Relaxed structures from a DFT study of Zr in place of Al at the 180° domain wall on (21-30) in wurtzite AlN

They can include metastable forms and reference structures, such as a clean host or a free molecule. Learned potentials proposed many of the starting structures, and made any amorphous part.

The defect with the wall at one place (Al161N162Zr, charge +1), relaxed in r2SCAN+rVV10:
324
Lattice="14.9181 0 0 0 8.2116 0 -0.0002 2.931 27.5021" pbc="T T T"
N 2.646 0.241 0.375
N 7.619 0.24 0.376
N 12.59 0.24 0.376
Al 4.561 0.252 0.38
Al 9.533 0.252 0.381
Al 14.505 0.252 0.379
N 0.159 1.982 0.712
Al 2.074 1.97 0.715
N 5.132 1.983 0.714
Al 7.047 1.97 0.716
N 10.103 1.983 0.715
Al 12.018 1.97 0.716
N 2.643 5.527 1.395
Al 4.563 5.529 1.402
N 7.615 5.527 1.397
Al 9.534 5.529 1.404
N 12.587 5.527 1.397
Al 14.506 5.529 1.4
N 0.173 7.277 1.708
Al 2.059 7.272 1.698
N 5.146 7.278 1.71
Al 7.032 7.272 1.7
N 10.117 7.278 1.712
Al 12.003 7.272 1.7
N 2.657 2.59 2.386
Al 4.547 2.588 2.38
N 7.629 2.59 2.389
Al 9.518 2.588 2.382
N 12.601 2.59 2.388
Al 14.491 2.588 2.377
N 0.171 4.34 2.721
Al 2.062 4.346 2.714
N 5.144 4.34 2.726
Al 7.034 4.345 2.718
N 10.115 4.341 2.729
Al 12.005 4.345 2.717
N 2.652 7.866 3.397
Al 4.548 7.868 3.4
N 7.624 7.866 3.401
Al 9.52 7.868 3.402
N 12.597 7.866 3.4
Al 14.493 7.867 3.397
N 0.166 1.413 3.734
Al 2.064 1.411 3.733
N 5.139 1.414 3.738
Al 7.036 1.412 3.737
N 10.111 1.414 3.741
Al 12.008 1.411 3.736
N 2.653 4.931 4.412
Al 4.55 4.931 4.413
N 7.625 4.931 4.418
Al 9.52 4.931 4.417
N 12.596 4.931 4.417
Al 14.493 4.931 4.405
N 0.166 6.689 4.748
Al 2.065 6.69 4.742
Al 7.037 6.691 4.748
Al 12.008 6.691 4.747
N 5.139 6.69 4.752
N 10.11 6.69 4.756
N 2.652 1.999 5.428
Al 4.55 1.999 5.424
N 7.624 1.999 5.434
Al 9.521 1.999 5.428
N 12.597 1.999 5.432
Al 14.494 1.998 5.418
N 0.166 3.756 5.754
Al 2.064 3.758 5.755
N 5.139 3.757 5.768
Al 7.036 3.758 5.765
N 10.109 3.758 5.774
Al 12.005 3.758 5.761
N 2.651 7.278 6.442
Al 4.55 7.277 6.438
N 7.623 7.277 6.448
Al 9.52 7.278 6.443
N 12.596 7.277 6.448
Al 14.494 7.276 6.432
N 0.165 0.822 6.774
Al 2.063 0.824 6.771
N 5.137 0.825 6.784
Al 7.034 0.825 6.779
N 10.11 0.825 6.789
Al 12.006 0.825 6.777
Al 14.49 4.346 7.428
N 2.654 4.346 7.451
Al 4.551 4.346 7.451
N 7.622 4.345 7.465
Al 9.518 4.345 7.458
N 12.594 4.345 7.462
N 0.164 6.097 7.79
Al 2.064 6.102 7.785
N 5.137 6.104 7.799
Al 7.034 6.104 7.795
N 10.107 6.104 7.805
Al 12.003 6.103 7.792
N 2.649 1.413 8.473
Al 4.549 1.412 8.468
N 7.621 1.412 8.479
Al 9.516 1.412 8.473
N 12.595 1.412 8.48
Al 14.493 1.409 8.453
N 0.167 3.174 8.777
Al 2.067 3.174 8.791
N 5.136 3.171 8.812
Al 7.031 3.171 8.809
N 10.104 3.173 8.823
Al 11.998 3.171 8.803
N 2.649 6.688 9.486
Al 4.549 6.691 9.482
N 7.62 6.691 9.496
Al 9.515 6.69 9.491
N 12.593 6.688 9.497
Al 14.49 6.682 9.467
N 0.167 8.431 9.803
Al 2.067 8.444 9.811
Al 11.996 8.447 9.819
N 5.134 8.45 9.828
Al 7.03 8.45 9.825
N 10.103 8.451 9.838
Al 14.486 3.778 10.43
N 2.661 3.771 10.489
Al 4.558 3.767 10.494
N 7.606 3.758 10.514
Al 9.5 3.761 10.504
N 12.594 3.759 10.511
Al 2.07 5.524 10.838
N 5.133 5.523 10.848
Al 7.028 5.521 10.845
Al 11.995 5.521 10.845
N 0.161 5.52 10.855
N 10.1 5.518 10.857
N 2.662 9.025 11.514
Al 4.559 9.028 11.518
N 7.605 9.039 11.528
Al 9.499 9.034 11.522
N 12.593 9.04 11.524
Al 14.485 9.005 11.465
N 0.216 2.546 11.708
Al 2.121 2.572 11.804
Al 11.96 2.577 11.83
N 5.107 2.59 11.871
Al 7.017 2.587 11.867
N 10.083 2.584 11.864
N 2.656 6.119 12.534
Al 4.557 6.11 12.537
N 7.605 6.103 12.549
Al 9.5 6.108 12.544
N 12.595 6.109 12.55
Al 14.489 6.171 12.522
N 0.164 7.916 12.883
Al 2.073 7.878 12.877
N 5.133 7.867 12.884
Al 7.025 7.866 12.881
N 10.097 7.869 12.885
Al 11.99 7.873 12.88
N 2.558 3.169 13.563
Al 4.522 3.171 13.563
N 7.605 3.168 13.563
Al 9.504 3.171 13.562
N 12.513 3.168 13.562
Zr 14.58 3.169 13.565
N 5.106 4.927 13.905
Al 7.015 4.926 13.9
N 10.084 4.936 13.905
Al 2.12 4.988 13.915
Al 11.96 4.961 13.906
N 0.212 5.094 13.938
N 2.665 8.434 14.581
Al 4.558 8.438 14.586
Al 9.497 8.445 14.585
Al 14.488 8.394 14.619
N 7.61 8.455 14.577
N 12.599 8.451 14.58
N 5.114 1.999 14.916
Al 7.015 1.998 14.923
N 10.089 1.991 14.923
Al 2.12 1.96 14.978
Al 11.961 1.973 14.957
N 0.226 1.893 15.056
N 2.671 5.522 15.618
Al 4.557 5.526 15.623
N 7.614 5.514 15.594
Al 9.496 5.522 15.612
N 12.6 5.512 15.596
Al 14.481 5.555 15.67
Al 2.086 7.268 15.931
N 5.128 7.272 15.919
Al 7.045 7.267 15.911
N 10.089 7.268 15.909
Al 12.001 7.263 15.913
N 0.162 7.268 15.955
N 2.666 2.604 16.62
Al 4.579 2.613 16.613
N 7.598 2.595 16.595
Al 9.509 2.612 16.6
N 12.597 2.592 16.597
Al 14.508 2.596 16.679
N 0.167 4.333 16.938
Al 2.09 4.333 16.948
N 5.133 4.346 16.943
Al 7.043 4.332 16.939
N 10.096 4.341 16.93
Al 12.007 4.324 16.936
Al 0.269 7.883 17.729
N 2.18 7.873 17.7
Al 5.238 7.874 17.704
N 7.151 7.86 17.687
Al 10.191 7.875 17.698
N 12.11 7.858 17.684
N 4.675 9.607 18.035
Al 7.711 9.593 18.038
N 9.629 9.611 18.025
Al 2.764 9.597 18.056
Al 12.675 9.584 18.05
N 14.59 9.597 18.074
Al 0.263 4.941 18.736
N 2.179 4.942 18.715
Al 5.235 4.942 18.73
N 7.154 4.938 18.71
Al 10.198 4.94 18.722
N 12.121 4.934 18.704
Al 2.766 6.687 19.031
N 4.65 6.691 19.027
Al 7.733 6.683 19.024
N 9.619 6.69 19.023
Al 12.701 6.68 19.022
N 14.59 6.686 19.031
Al 0.274 10.211 19.732
N 2.164 10.215 19.712
Al 5.251 10.212 19.713
N 7.139 10.213 19.706
Al 10.211 10.211 19.706
N 12.1 10.212 19.708
Al 2.761 3.76 20.048
N 4.651 3.753 20.044
Al 7.731 3.758 20.042
N 9.621 3.754 20.041
Al 12.699 3.756 20.042
N 14.592 3.753 20.046
Al 0.269 7.279 20.734
N 2.166 7.279 20.718
Al 5.246 7.281 20.729
N 7.141 7.278 20.715
Al 10.215 7.279 20.725
N 12.112 7.276 20.712
Al 2.758 9.035 21.07
N 4.654 9.038 21.059
Al 7.729 9.034 21.064
N 9.625 9.036 21.056
Al 12.697 9.034 21.067
N 14.596 9.034 21.069
Al 0.269 4.343 21.746
N 2.165 4.344 21.735
Al 5.244 4.343 21.743
N 7.139 4.342 21.732
Al 10.214 4.342 21.74
N 12.11 4.342 21.731
Al 2.754 6.103 22.076
N 4.653 6.102 22.069
Al 7.727 6.102 22.073
N 9.625 6.101 22.067
Al 12.697 6.101 22.073
N 14.596 6.1 22.072
Al 0.267 9.621 22.764
N 2.166 9.623 22.754
Al 5.241 9.622 22.758
N 7.139 9.623 22.751
Al 10.211 9.622 22.756
N 12.11 9.622 22.752
Al 2.756 3.171 23.089
N 4.652 3.171 23.087
Al 7.729 3.171 23.087
N 9.624 3.17 23.085
Al 12.7 3.17 23.087
N 14.596 3.17 23.088
Al 0.268 6.689 23.768
N 2.165 6.687 23.764
Al 5.242 6.689 23.766
N 7.139 6.686 23.762
Al 10.213 6.689 23.765
N 12.111 6.686 23.762
Al 2.757 8.444 24.104
N 4.653 8.446 24.104
Al 7.729 8.444 24.102
N 9.625 8.445 24.103
Al 12.701 8.443 24.103
N 14.597 8.444 24.107
Al 0.27 3.755 24.787
N 2.161 3.76 24.777
Al 5.244 3.755 24.786
N 7.134 3.76 24.776
Al 10.215 3.755 24.785
N 12.106 3.76 24.776
Al 2.759 5.513 25.122
N 4.649 5.511 25.114
Al 7.731 5.513 25.121
N 9.621 5.511 25.114
Al 12.703 5.512 25.121
N 14.593 5.51 25.115
Al 0.273 9.04 25.805
N 2.159 9.034 25.794
Al 5.247 9.04 25.803
N 7.133 9.034 25.793
Al 10.218 9.04 25.803
N 12.104 9.034 25.793
Al 2.743 10.783 26.099
N 4.663 10.785 26.106
Al 7.715 10.783 26.1
N 9.635 10.785 26.106
Al 12.687 10.783 26.099
N 14.607 10.784 26.106
Al 0.258 6.13 26.785
N 2.173 6.118 26.788
Al 5.232 6.13 26.786
N 7.147 6.117 26.788
Al 10.203 6.13 26.786
N 12.118 6.117 26.788
Al 2.746 7.848 27.122
Al 7.718 7.849 27.123
Al 12.688 7.848 27.122
N 4.66 7.86 27.127
N 9.632 7.86 27.128
N 14.603 7.859 27.126
